Within r2SCAN+rVV10//rev-vdW-DF2, Si3H8* → SiH3SiH2SiH2* + H* on the Si-terminated (10-11) surface of hexagonal MoSi2 (remark: the same calculation in rev-vdW-DF2 missed its lab check; the saddle has no imaginary mode on a rigid slab; the saddle is mainly another motion than the bond's breaking) is found to have an E_a from the adsorbed reactant of 0.30 eV and a transition-state energy relative to the gas-phase reactant of -0.19 eV.

Within rev-vdW-DF2, surface decomposition of SiCl2N(CH3)2* to SiClN(CH3)2* + Cl* on the Si termination of TaSi2(10-12) (remark: this method missed its lab check; the barrier may be far too high, as the path may not begin at the reactant's lowest pose) is found to have an E_a from the adsorbed reactant of 0.66 eV.